First-principles data

Si2N2O/Si(001) interface, Si dangling bond (backed by three Si, a centre of the Pb family) with P in place of the Si near the interface, at a depth of 0.9 Å in the Si from interface 1
functional: DFT (r2SCAN)
remark: one site in one model; not checked against measurements
passivation reaction energy (negative if exothermic) exchanging atoms with black P and Si (Fermi level at mid-gap of Si): -0.99 eV